First-principles data

Q: What does r2SCAN with half a core hole give for an O atom (of a hydroxyl; neighbours Ga at 1.89 Å (which has 4 O), In at 2.22 Å (6 O); H at 0.966 Å; 0.97 Å from the defect) at interstitial H (charge +1; as a hydroxyl; nearest metals Ga at 2.5 Å, In at 2.7 Å, In at 3.0 Å, In at 3.3 Å and Zn at 3.5 Å) in amorphous multicomponent oxide with In, Ga and Zn cations in a mole ratio of 2:1:1 (1 eV broadening, energy scale calibrated to ZnO's measured peak) (remark: not checked against measurements; a learned potential made the glass)?
A: The peak cross-section of the O K-edge absorption (1st of 2 peaks) is 1.35 Mb and the peak cross-section of the O K-edge absorption (2nd of 2 peaks) is 0.90 Mb.

Task: estimate the LAK with a full core hole on r2SCAN geometries result for an O atom (neighbours In at 2.11 Å (which has 5 O), In at 2.14 Å (5 O), In at 2.25 Å (5 O), In at 2.55 Å (5 O); 2.35 Å from the defect) at an O vacancy (charge +2; the missing O was bonded to 3 In; nearest metals In at 2.2 Å, In at 2.3 Å, In at 2.4 Å, Ga at 3.6 Å and Ga at 3.8 Å) in indium gallium oxide (amorphous, 3 In per 1 Ga) (1 eV broadening, energy scale calibrated to ZnO's measured peak) (remark: not checked against measurements; a learned potential made the glass; includes a lasting rearrangement of the glass).
Answer: peak cross-section of the O K-edge absorption (1st of 2 peaks) 1.41 Mb and peak cross-section of the O K-edge absorption (2nd of 2 peaks) 0.44 Mb